{"compound": "ScGaZnO₄", "space_group": "R3m, No. 160", "system": "Pb on the Sc site, substitution level 1/4", "method": "PET-OMat-S (machine-learned potential)", "substitution energy [eV]": 7.21}